{"compound": "ordered Mg0.125Zn0.875Se", "space_group": "F-43m, No. 216", "system": "K(Mg) center, an ordered alloy", "method": "HSE06 hybrid DFT", "remark": "a charge may not be stable; not checked against measurements", "zero phonon line (electron capture at charge 0) [eV]": 1.81, "relaxation energy (electron capture at charge 0) [eV]": 0.28, "mean phonon energy (electron capture at charge 0) [meV]": 18, "lower bound on the Huang Rhys factor (electron capture at charge 0)": 15.1, "classical barrier to nonradiative capture (electron capture at charge 0) [eV]": 2.12, "emission peak if radiative (electron capture at charge 0) [eV]": 1.53}
{"compound": "TiO2 with an amorphous structure", "system": "reaction Ti-O + HCl → Ti-Cl + H-O of one molecule with one Ti-O bond, at one 2.02 Å bond picked as typical, with the attacked Ti bonded to 6 O, and the leaving O to 3 Ti at angles of 101° and 138° to the bond", "method": "r2SCAN+rVV10", "remark": "this method missed its lab check on reaction energies; a learned potential made the glass; other bonds change too; the search is unsure in glasses with a metal; the molecule splits at another bond first; the attacked bond doesn't fully break", "free energy of reaction (each gas at 1 bar, 25 °C) [eV]": 1.67, "free energy of reaction (each gas at 1 bar, 400 °C) [eV]": 2.28, "free energy of reaction (each gas at 1 bar, 900 °C) [eV]": 3.09}